Calculated properties

compound  space group  functional  result
SbO<sub>2</sub>F  P2<sub>1</sub>/c  DFT-PBEsol  energy of formation -1.6 eV per atom
CoGe<sub>3</sub>Se<sub>8</sub>  P-3m1  r2SCAN+rVV10  density 6.01 g/cm³; energy above competing phases 92 meV/atom; cohesive energy 3.46 eV/atom; states at Fermi level 0.21 per eV per atom